DFT (r2SCAN) run on Co9AlGa2 in Immm finished: mixing energy relative to Co3Al and Co3Ga in the Fm-3m structure = -1.349 meV per atom, polycrystalline Poisson's ratio ν (Hill average) = 0.296, polycrystalline longitudinal elastic wave velocity vl = 5.937 km/s, shear sound speed (polycrystalline) = 3.194 km/s, elastic-constant Debye temperature TD = 471.7 K